Simulation summary

orthorhombic osmium diboride, neutral H at an interstitial site (H<sub>i</sub>), supercell size: 24 atoms, chemical potential limit: B-rich | PET-MAD-S 1.6 (machine-learned potential) | defect formation energy 1.62 eV
MgZn<sub>5</sub>Se<sub>6</sub> (space group Pmm2), neutral missing Zn atom (v<sub>Zn</sub>) (site 2 of 3), 24 atoms per supercell, pure elements as reference | revPBE+D3 (remark: doubtful: it includes the strain energy of another functional's geometry) | defect formation energy 3.43 eV
hexagonal nickel monotelluride, neutral B at an interstitial site (B<sub>i</sub>), in-plane strain: +0.5% biaxial, plane: (0001), cell size: 32 atoms, μ_Te at the Te-rich limit | DFT-PBEsol | defect formation energy 2.78 eV
Rh<sub>3</sub>Pb<sub>2</sub>Se<sub>2</sub> (space group R-3m), neutral missing Se atom (v<sub>Se</sub>), 28 atoms per supercell, pure elements as reference | DFT-PBEsol | defect formation energy 2.53 eV
LaB<sub>5</sub>C (space group P4mm), neutral missing C atom (v<sub>C</sub>), 56 atoms per supercell, pure elements as reference | DFT-PBE | defect formation energy 0.46 eV
TiNbAlC (space group P-3m1), neutral Nb-on-Ti antisite (Nb<sub>Ti</sub>), 32 atoms per supercell, pure elements as reference | PET-MAD-S 1.6 (machine-learned potential) | defect formation energy 0.21 eV
PtInGa (space group F-43m), neutral missing Pt atom (v<sub>Pt</sub>), 24 atoms per supercell, pure elements as reference | MACE-MPA-0 (machine-learned potential) | defect formation energy 1.83 eV
GaAl4As5 (space group Imm2), neutral As vacancy (next to 3 Al and 1 Ga), 30-atom cell, from the pure elements | PET-OMat-S (machine-learned potential) | defect formation energy 3.53 eV
MgGeN2 (space group R3m), neutral N interstitial, 28-atom cell, from the pure elements | LAK (remark: doubtful: it includes the strain energy of another functional's geometry) | defect formation energy 3.24 eV
Li<sub>5</sub>PCl<sub>2</sub> (space group P2/m), neutral missing Li atom (v<sub>Li</sub>) (site 1 of 5), 32 atoms per supercell, pure elements as reference | DFT-PBE | defect formation energy 1.91 eV
InGaSSe (space group P3m1), neutral Se-on-S antisite (next to 3 In), 32-atom cell, from the pure elements | PBE+D3(BJ) | defect formation energy 0.32 eV
MgCdSSe (space group Pmm2), neutral S-on-Se antisite (site 1 of 3), 24-atom cell, from the pure elements | DFT-PBEsol | defect formation energy -0.38 eV
AlBNP (space group R3m), neutral Al-on-P antisite (Al<sub>P</sub>), 28 atoms per supercell, pure elements as reference | optB88-vdW (remark: doubtful: it includes the strain energy of another functional's geometry) | defect formation energy 4.12 eV
dimagnesium silicide (Mg<sub>2</sub>Si) (space group Fm-3m), neutral O at an interstitial site (O<sub>i</sub>), supercell size: 24 atoms, chemical potential limit: Si-rich | MACE-MPA-0 (machine-learned potential) | defect formation energy -3.67 eV
Sc<sub>2</sub>In<sub>2</sub>AlN<sub>5</sub> (space group Imm2), neutral Sc-on-In antisite (Sc<sub>In</sub>) (site 2 of 2), 30 atoms per supercell, pure elements as reference | PET-OMat-S (machine-learned potential) | defect formation energy -4.70 eV
Al<sub>2</sub>TaNbO<sub>8</sub> (space group Cm), neutral missing O atom (v<sub>O</sub>) (site 8 of 8), 36 atoms per supercell, pure elements as reference | SevenNet-0 (machine-learned potential) | defect formation energy 6.00 eV
lacunar spinel GaNb<sub>4</sub>Se<sub>8</sub>, neutral missing Se atom (v<sub>Se</sub>) (4-fold site), 26 atoms per supercell, pure elements as reference | PET-OMAD-S (machine-learned potential) | defect formation energy 3.04 eV
W<sub>2</sub>MoS<sub>4</sub>Se<sub>2</sub>, neutral missing S atom (v<sub>S</sub>) (site 2 of 4) in a sheet, 27 atoms per supercell, pure elements as reference | PET-OMat-S (machine-learned potential) | defect formation energy 3.14 eV
Mg4S2SeTe (space group P3m1), neutral Te vacancy, 32-atom cell, from the pure elements | SevenNet-l3i5 (machine-learned potential) | defect formation energy 2.58 eV
Sr<sub>3</sub>Zn<sub>4</sub>Sb<sub>4</sub> (space group C2/m), neutral missing Sb atom (v<sub>Sb</sub>) (6-fold site), 33 atoms per supercell, pure elements as reference | PET-OMAD-S (machine-learned potential) | defect formation energy -0.16 eV
Ga<sub>4</sub>PAs<sub>2</sub>Sb (space group Pmm2), neutral As-on-Sb antisite (As<sub>Sb</sub>), 32 atoms per supercell, pure elements as reference | DFT-PBE (remark: doubtful: it includes the strain energy of another functional's geometry) | defect formation energy -0.75 eV
In<sub>3</sub>Ga<sub>3</sub>PAs<sub>5</sub> (space group Pmm2), neutral missing As atom (v<sub>As</sub>) (site 2 of 3), 24 atoms per supercell, pure elements as reference | WC (remark: doubtful: it includes the strain energy of another functional's geometry) | defect formation energy 2.52 eV
Rb<sub>4</sub>TiSe<sub>4</sub> (space group P-43m), neutral missing Ti atom (v<sub>Ti</sub>), 36 atoms per supercell, pure elements as reference | DFT-PBE (remark: doubtful: it includes the strain energy of another functional's geometry) | defect formation energy 6.68 eV
c-boron monoarsenide, neutral Li at an interstitial site (Li<sub>i</sub>), supercell size: 54 atoms, chemical potential limit: B-rich | DFT-PBE (remark: doubtful) | defect formation energy 1.52 eV